RuNiAl2(110) (P4/mmm, No. 123), 6.4 Å thin film by GGA-PBE => γ_surf 1.92 J m⁻²
LiCuZr4S8 (I-4m2, No. 119), neutral S vacancy defect (next to 1 Cu and 3 Zr), 28-atom host supercell, chemical potentials taken from the elemental phases by RPBE (remark: doubtful: it includes the strain energy of another functional's geometry) => formation energy E_f 4.03 eV
In2Al5GaAs5N3 (Pm) by r²SCAN => volume per atom 18.5 Å³ per atom
CdHfO3 (Cm) by HSEsol => theoretical largest gap near EF 3.450 eV, theoretical E_LUMO − E_HOMO 3.450 eV
InGaSe2 (P-3m1, No. 164), sheet, number of layers: 1 by LDA (remark: doubtful) => E_vac − E_VBM 6.23 eV
hexagonal close-packed Re(11-20), 9.7 Å thin film by WC (remark: doubtful: it includes the strain energy of another functional's geometry) => γ_surf 3.41 J m⁻²
In6Se5S (Cm, No. 8), sheet, number of layers: 2 by r²SCAN+D3(BJ) => theoretical smallest direct gap 1.575 eV
CdZnSSe(11-20) (P3m1, No. 156), 6.1 Å thin film by GGA-PBEsol => E_vac − E_VBM 5.97 eV